Simulation summary

Task: estimate the r2SCAN on r2SCAN+rVV10 geometries result for a surface Ir atom (bonded to 9 Ir, and to Cl of the adsorbate; 1.2 Å below the adsorbate-free surface's top heavy atom) beside intact adsorbed Si2Cl6 on Ir(111)-(2×2)-O (θ = 1/4, fcc sites) (coverage 0.98 × 10¹⁴ cm⁻²) (remark: at best metastable, as a reacted form is lower).
Answer: ground-state q_Bader(Ir) 0.01 e and QTAIM charge of Ir in the presence of the core hole, including the hole's charge -0.15 e